MoSi2 (space group I4/mmm, No. 139), Sb_i diffusion by optB86b-vdW on r²SCAN geometries (remark: not checked against measurements; may not be converged with the cell's size) → solution energy at the highest saddle (against bulk Sb) 9.90 eV
TiN(111) capped by a complete NH layer occupying the next N layer's sites, reaction N-H* + ZrCp(NMe2)3 → N-Zr(C5H5)(NMe2)2* + HNMe2 (first ligand exchange), 0.93 nm² cell by RPBE//r²SCAN+rVV10 (remark: r2SCAN+rVV10 missed its lab check on barriers; a lower path may exist; crowded by its periodic images) → activation barrier (from the adsorbed state) 2.71 eV, transition-state energy (relative to the separated reactants) 3.41 eV, reverse barrier (from the adsorbed products) 0.24 eV